DFT results

Hf2PtSSe5 in P3m1 / DFT (r2SCAN) / hole effective mass (harmonic mean over directions) 0.988 m_0
PbGe2Si3N8 in R-3m / DFT (PBEsol) / hole effective mass (harmonic mean over directions) 0.935 m_0 / G_VRH 162.7 GPa / Hill-averaged Young's modulus 393.0 GPa / C11 478.4 GPa / C12 122.6 GPa
Sn3S4Se2 in P3m1 / MS-PBEl / hole effective mass (harmonic mean over directions) 0.598 m_0
MgTlInCl4 in Cm / DFT (r2SCAN) (remark: doubtful) / hole effective mass (harmonic mean over directions) 2.541 m_0